DFT (PBEsol) run on CaZn2Sb2 (space group P-3m1), (11-20) face, 4.4 Å film finished: mean distance to the nearest neighbour = 2.724 Å, distance between the film's outermost nuclei = 2.788 Å, shortest distance between two atoms = 2.628 Å
LAK run on PbSe, freestanding sheet (remark: doubtful) finished: ionization energy = 6.72 eV
PBE+D3 run on gamma-Si3N4, Ge_Si (6-fold site), 1 in 12 (remark: doubtful: it includes the strain energy of another functional's geometry) finished: substitution energy = 3.16 eV
DFT-LDA run on ordered Sn0.25Ge0.75 (space group Pmn21), As_Sn (site 1 of 2), 1 in 8 finished: substitution energy = 0.28 eV
DFT (PBEsol) run on ordered Ga1.5Al0.5O3 (space group Cm), Sn_Ga (site 3 of 3), 1 in 9 finished: lattice constant a = 12.27 Å, lattice constant b = 3.032 Å, lattice constant c = 5.867 Å, mean distance from the doped site to its 4 nearest neighbours = 2.019 Å, change in volume per atom = 3.529 %
HSE06 hybrid DFT run on In5GaPAs5 (space group P3m1), neutral As_In (site 5 of 5), 36-atom cell (remark: doubtful) finished: net spin moment of the cell = 0.500 μB, largest spin moment on one atom = 0.057 μB
DFT (PBEsol) run on Ru4GeP (space group P4mm) finished: density of states within about 0.4 eV of the Fermi level = 0.942 states/eV per atom
revTPSS run on Na6AsPSe8 (space group P-4) (remark: doubtful: it includes the strain energy of another functional's geometry) finished: energy of mixing from Na3AsSe4 and Na3PSe4 in the P-421c structure = -0.023 meV/atom
r2SCAN+rVV10 run on Pb7S6Se (space group C2/m), (110) face, 8.3 Å film finished: electron affinity = 3.51 eV
MACE-MPA-0 (machine-learned potential) run on ordered In0.25Ga0.75AlO3 (space group R3) finished: bulk modulus = 205 GPa
DFT (PBEsol) run on BC8 C, (001) face, 4.5 Å film, hydrogen-capped finished: ionization energy = 3.90 eV
DFT (PBEsol) run on YSc2InN4 (space group I-4m2), neutral V_In, under -0.75% of biaxial strain in the (001) plane, 40-atom cell, from the pure elements finished: defect formation energy = 4.45 eV